{"formula": "frankdicksonite (BaF2)", "case": "substitutional Sr impurity at the Ba site", "xc": "HSE06", "transition level above valence band (+1/0) [eV]": 0.67, "transition level below conduction band (+1/0) [eV]": 8.09, "transition level above valence band (0/-1) [eV]": 8.54, "transition level below conduction band (0/-1) [eV]": 0.23}